DFT results

A 2D form of BiGeSbTe₄ (R3m, rhombohedral) (layer count 2) was studied in rev-vdW-DF2 (remark: doubtful), where its E_vac − EF equals 4.35 eV. A sheet of Al2TeSe was studied in PBE+D3(BJ) (remark: doubtful), where its IP equals 5.37 eV. Within DFT (PBEsol), a palladium-for-platinum substitution (PdPt) (site 2 of 8) in ordered PtGe₀.₅Si₀.₅ (Pm, monoclinic) (1-in-16 replacement) is found to have a unit-cell edge length a of 5.679 Å, a cell length b of 3.628 Å, a lattice constant c of 12.05 Å, a ⟨d⟩ from the doped site to its 10 NNs of 2.684 Å and a ΔV/V (per-atom volumes) of -0.168 %. A (0001) slab of As₂Cd₂Eu (P3̄m1, trigonal) (slab thickness = 21.8 Å) was studied in SevenNet-l3i5 (machine-learned potential), where its surface energy σ equals 0.38 J m⁻². A (101̄0) slab of ordered Ta₀.₅Nb₀.₅C (P3̄m1, trigonal) (slab thickness = 13.5 Å) was studied in DFT (PBEsol), where its computed electronic band gap equals 0.00 eV. A neutral titanium-site vacancy (VTi) (site 1 of 2) in ordered Zr₀.₂₅Ti₀.₇₅Si₂ (Cm, monoclinic) (24-site supercell, all Δμ = 0 relative to the elemental phases) was studied in PET-MAD-S 1.6 (machine-learned potential), where its defect formation energy equals 3.63 eV. A (112̄0) slab of TiP-type HfP (slab thickness = 3.6 Å) was studied in r2SCAN meta-GGA, where its E_vac − EF equals 4.65 eV. Within DFT (PBE), CdHg₄Te₆Zn (C2, monoclinic) is found to have an effective mass of electrons of 0.35 m0.